Calculated properties

tetragonal Ca₅Au₂Sb [I4/mcm] | r2SCAN | plasma frequency 2.10 eV | rms Fermi velocity 3.24 ×10⁵ m/s | resistivity times mean free path 38.4 ×10⁻¹⁶ Ω m² | lowest plasma frequency 2.09 eV | highest plasma frequency 2.11 eV | resistivity times mean free path along best axis 38.2 ×10⁻¹⁶ Ω m²
monoclinic SrNiPdBi₂ [P2₁/m] | r2SCAN | colour CIELAB (L*) 69 | colour CIELAB (a*) 15 | colour CIELAB (b*) 6 | colour CIELAB (C*) 16
orthorhombic YbPtGe [Pnma] | r2SCAN | mean Bader basin volume (Yb) 15.1 Å³ | mean Bader basin volume (Pt) 24.6 Å³ | mean Bader basin volume (Ge) 17.6 Å³
rhombohedral Na₄YPu₃S₈ [R3̄m] | r2SCAN shifted to the HSE06 gap | theoretical onset above band gap 0.01 eV | onset of direct absorption at 10 per μm 2.90 eV | direct absorption at 589 nm 0.00 per μm | efficiency of an ideal solar cell 0.5 μm thick by direct absorption 15.4 %